K3AlO3 (C2/m)
functional: r²SCAN+U ΔSCF, scaled to measurement
estimated energy of the first 4f–5d absorption band of Eu²⁺: 2.41 eV

calcio-olivine (Ca2SiO4)
functional: r²SCAN+U ΔSCF, scaled to measurement
estimated energy of the first 4f–5d absorption band of Eu²⁺: 1.87 eV